Ta2Ti2Cu3 in P3m1 by PET-OMAD-S (machine-learned potential) => transverse wave speed cT in a polycrystalline solid 2.568 km/s, Debye temperature from elastic constants 351.3 K
Hf₃ZrC₂N₂ in C2/m, monoclinic by r2SCAN+D3(BJ) => mean density of states in a window of roughly ±0.4 eV centred on EF 0.218 states/eV per atom
HfO2 in Pmn21, (100) surface, 8.5 Å film by HSE06 hybrid DFT => average nearest-neighbor distance 2.032 Å, z_max − z_min of the slab's atomic positions 6.887 Å, shortest interatomic distance d_min 1.984 Å
chalcopyrite AgGaS₂, substitutional molybdenum on the gallium site, on 1 of 10 sublattice sites by PBEsol+DMFT => largest screened d-shell local moment in the paramagnetic phase 0.864 Bohr magnetons, largest instantaneous d-shell moment m_inst 1.638 Bohr magnetons
LaPt2PdSi2 in C2/m, Al substituting for Pt, 1 in 8 by GGA-PBEsol => mean density of states in a window of roughly ±0.4 eV centred on EF 0.485 states/eV per atom
palladium gold silicide Pd₂AuSi₄ in R3̄m, rhombohedral, (101̄1) surface, thickness t = 10.0 Å by r2SCAN meta-GGA => WF 4.91 eV
intermetallic VAu₈ in I4/mmm, tetragonal by SevenNet-0 (machine-learned potential) (remark: not the ground state) => formation enthalpy 0.02 eV/atom
CoCuPt2NiAl5 in Amm2 by GGA-PBEsol => net magnetization 0.03 μB/atom
Ti4CoCu3 in I4mm, (100) surface, 4.3 Å film by HSE06 hybrid DFT => computed energy gap 0.00 eV
lead cadmium sulfide Pb₂CdS₃ in Immm, orthorhombic, (001) surface, thickness t = 12.1 Å by HSE06 hybrid DFT (remark: doubtful: it includes the strain energy of another functional's geometry) => E_surf 0.27 J/m^2
TiPd5Cu2 in I4/mmm, (100) surface, 3.9 Å film by HSE06 hybrid DFT (remark: doubtful: it includes the strain energy of another functional's geometry) => E_surf 1.52 J/m^2
L21 ScCo₂Sn, substitutional tantalum on the scandium site, on 1 of 8 sublattice sites by GGA-PBEsol => mean density of states in a window of roughly ±0.4 eV centred on EF 0.515 states/eV per atom, spin polarisation near the Fermi level 26.51 %, net spin magnetic moment per cell 10.08 Bohr magnetons, largest single-site spin moment (m_max) 0.750 Bohr magnetons
TaNb3Mo4 in P2/m by r2SCAN meta-GGA => mean bond length at the Nb site for 8-fold coordination 2.788 Å
cesium tin mercury telluride Cs₂SnHg₂Te₄ in C2/m, monoclinic, (010) surface, thickness t = 9.4 Å by HSE06 hybrid DFT => IP 4.14 eV
intermetallic Ni₃Cu₂Ga in P3̄m1, trigonal by HSE12s => mean density of states in a window of roughly ±0.2 eV centred on EF 0.255 states/eV per atom
strontium telluride SrTe₂ in I4/mcm, tetragonal, (100) surface, thickness t = 10.4 Å by WC => IP 4.79 eV
intermetallic CoSn₂(100) surface in I4/mcm, tetragonal, thickness t = 6.3 Å by HSE06 hybrid DFT => mean density of states in a window of roughly ±0.2 eV centred on EF 0.522 states/eV per atom
nickel bismuth fluoride NiBi₂F₈, neutral fluorine vacancy defect (next to 1 Ni) in a sheet, 33-atom host supercell by r2SCAN+rVV10 => computed largest gap near EF 0.977 eV, computed occupied-unoccupied gap 0.626 eV
magnesium manganese oxide MgMn₂O₄ in Fddd, orthorhombic, substitutional platinum on the manganese site, on 1 of 8 sublattice sites by r2SCAN+rVV10 => net spin magnetic moment per cell 3 Bohr magnetons, largest single-site spin moment (m_max) 3.412 Bohr magnetons
intermetallic PdCu₂Al(110) surface in F4̄3m, cubic, thickness t = 4.2 Å by vdW-DF-cx => WF 4.79 eV
CuZn₂P₂O₈(001) surface in P1̄, triclinic, thickness t = 12.3 Å by PBEsol+DMFT => largest screened d-shell local moment in the paramagnetic phase 0.870 Bohr magnetons, largest instantaneous d-shell moment m_inst 0.942 Bohr magnetons
sodium scandium sulfide NaScS₂ in R3̄m, rhombohedral, (112̄0) surface, thickness t = 5.6 Å by r2SCAN+rVV10 => E_surf 1.09 J/m^2
lithium gallium oxide LiGaO₂ in R3m, rhombohedral by r2SCAN meta-GGA => low-frequency dielectric constant 9.4; vs observed: LiGaO2 (Pna21): static permittivity = 8.5 (for longitudinal-wave transducer element)
chromium indium aluminum carbide Cr₄InAlC₂ in P6̄m2, hexagonal, (112̄0) surface, thickness t = 5.7 Å by GGA-PBEsol => average nearest-neighbor distance 2.090 Å, z_max − z_min of the slab's atomic positions 4.815 Å, shortest interatomic distance d_min 1.871 Å